First-principles data

Crystal & Space group & Case & Functional & Remark & Result \\
\hline
diamond cubic Si & Fd-3m & In on Si's site next to interstitial Fe, charge +1, spin 2, about Cs symmetry, nucleus: In with 4 Si at 2.50 to 2.65 Å and 1 Fe at 2.77 Å, part of the defect, 2.77 Å from the atom with the most spin & DD-PBE0 on HSE06 geometries & - & Voronoi spin population of the atom 0.090 electrons \\
a-Nb$_{2}$O$_{5}$ & - & one H2 molecule, most stable site in a single supercell, center 2.79 Å from the nearest unperturbed host atom, shortest guest–host distance d(H–O) = 2.54 Å & PBE0-D3(BJ) on r2SCAN+rVV10 geometries & not checked against measurements; a learned potential made the glass & solution energy (relative to the free gas, negative if bound) -0.16 eV \\
Br on Te's site in free-standing monolayer 2H-MoTe2 & - & - & HSE06 & such sites, shapes and spins missed their lab check & overall spin moment when the charge is +1 0.0 μ_B; nearest-neighbor Br–Mo distance in charge state +1 2.58 angstrom; q$_{Bader}$(Br), charge state +1 -0.49 e; nearest-neighbor Br–Mo distance in charge state 0 2.59 angstrom; q$_{Bader}$(Br), charge state 0 -0.51 e; nearest-neighbor Br–Mo distance in charge state -1 2.65 angstrom \\
4H-silicon carbide & - & Ni at the Si position (Ni$_\text{Si}$), 4H polytype, charge -1, spin 3/2, on the hexagonal site of Si, about C3v symmetry, nucleus: Si with 4 C at 1.88 to 1.89 Å, 6.17 Å from the atom with the most spin, mean of 3 alike & HSE06 & - & Voronoi spin population of the atom 0.002 electrons; PAW-sphere p spin population of the atom 0.001 electrons \\
Al$_{7}$BN$_{8}$ & Cm, No. 8 & C at the B position (C$_\text{B}$), chemically ordered alloy & r2SCAN & - & shortest C–N bond length, q = +1 1.42 angstrom; distance of the C atom from the lattice site, charge +1 0.50 angstrom; shortest C–N bond length, q = 0 1.48 angstrom; distance of the C atom from the lattice site, charge 0 0.48 angstrom; shortest C–N bond length, q = -1 1.55 angstrom; distance of the C atom from the lattice site, charge -1 0.97 angstrom \\
an O vacancy with added F near the interface of amorphous HfO2 on amorphous InGaZn4O7 & - & 0.1 Å into the amorphous InGaZn4O7 from interface 2 & HSE06 & one site in one model; a lower structure may be missing; not checked against measurements & ΔE of the passivation reaction with F$_{2}$ molecules as reference, E$_{F}$ = midgap of a-InGaZn$_{4}$O$_{7}$ (ΔE < 0 exothermic) -3.06 eV; defect passivation energy using HF precursor, 1/2 H$_{2}$ released, mid-gap Fermi level of amorphous InGaZn$_{4}$O$_{7}$ (negative = energy released) -0.16 eV \\
Be/Hf co-substituted wurtzite AlN with cation-site fractions of 16.7% Be and 16.7% Hf & - & fully relaxed, single Al$_{32}$Be$_{8}$Hf$_{8}$N$_{48}$ SQS & PBEsol & not checked against measurements & a-axis lattice parameter 3.172 angstrom; lattice constant c 4.890 angstrom \\
aluminum nitride & P6$_{3}$mc, No. 186 & IDB* inversion domain boundary on (10$\bar{1}$0), 3% out-of-plane compression, with work against the resulting constant stress counted in the energy & HSE06 on r2SCAN geometries & not checked against measurements & planar fault energy 275 mJ/m² \\